PBE0-D3(BJ)//ωB97X-D3(BJ) gives the gas-phase ion-pair formation e⁻ + GeF(dmamp) → Ge(dmamp)⁺ + F⁻ + e⁻ (dmamp: 1-dimethylamino-2-methyl-2-propoxo) (remark: not checked against measurements) a minimum energy thermochemically required for the reaction at 0 K of 7.52 eV.

PBE0-D3(BJ)//ωB97X-D3(BJ) predicts that the gas-phase dissociative electron attachment e⁻ + Mo(NtBu)Me → MoMe + NtBu⁻ (remark: not checked against measurements) has a minimum energy thermochemically required for the reaction at 0 K of 3.81 eV.

PBE0-D3(BJ)//ωB97X-D3(BJ) gives the gas-phase dissociative ionization e⁻ + HfCpMe2 → HfCpMe + CH3⁺ + 2 e⁻ (remark: not checked against measurements) a minimum energy thermochemically required for the reaction at 0 K of 13.11 eV.

PBE0-D3(BJ)//ωB97X-D3(BJ) gives RuCl⁻ formation by electron attachment to gas-phase RuHCl with loss of a neutral hydrogen atom (remark: not checked against measurements; a ground state's spin is unsure) a minimum energy thermochemically required for the reaction at 0 K of 1.03 eV.

B2GP-PLYP-D3(BJ)//ωB97X-D3(BJ) gives the gas-phase dissociative electron attachment e⁻ + c-C4H7F → C4H6F⁻ (SMILES F[C]1CCC1) + H (parent molecule: fluorocyclobutane) (remark: not checked against measurements) a minimum energy thermochemically required for the reaction at 0 K of 3.86 eV.

ωB97M-V//ωB97X-D3(BJ) gives the gas-phase ion-pair formation e⁻ + IrCp(NH3) → IrCp⁻ + NH3⁺ + e⁻ (remark: not checked against measurements) a minimum energy thermochemically required for the reaction at 0 K of 10.62 eV.

CCSD(T)//ωB97X-D3(BJ) gives the gas-phase dissociative electron attachment e⁻ + Mo(CO)(NO) → Mo(CO)⁻ + NO (remark: not checked against measurements; some of this molecule's thresholds have a large triples correction; a ground state's spin is unsure; spin-contaminated) a minimum energy thermochemically required for the reaction at 0 K of 2.02 eV.

r2SCAN-D4//ωB97X-D3(BJ) gives the gas-phase ion-pair formation e⁻ + Mo(tBu)F5 → Mo(tBu)F4⁺ (as loosely held pieces) + F⁻ + e⁻ (remark: not checked against measurements) a minimum energy thermochemically required for the reaction at 0 K of 8.58 eV.

PBE0-D3(BJ)//ωB97X-D3(BJ) predicts that the gas-phase dissociative ionization e⁻ + Si(NMe2)3(OEt) → Si(NMe2)2(OEt)⁺ + NMe2 + 2 e⁻ (remark: not checked against measurements) has a minimum energy thermochemically required for the reaction at 0 K of 9.36 eV.

PBE0-D3(BJ)//ωB97X-D3(BJ) gives the polar dissociation of an isolated SiF3O molecule to SiF3⁺ and O⁻ by electron impact (remark: not checked against measurements) a minimum energy thermochemically required for the reaction at 0 K of 12.67 eV.

ωB97M-V//ωB97X-D3(BJ) gives the gas-phase dissociative electron attachment e⁻ + TeMe(SMe) → TeMe + SMe⁻ (remark: not checked against measurements) a minimum energy thermochemically required for the reaction at 0 K of 0.29 eV.

r2SCAN-D4//ωB97X-D3(BJ) gives the gas-phase ion-pair formation e⁻ + SH(NMe2) → SH⁻ + NMe2⁺ + e⁻ (remark: not checked against measurements; a ground state's spin is unsure; the ion is taken intact, though it has a lower isomer) a minimum energy thermochemically required for the reaction at 0 K of 8.67 eV.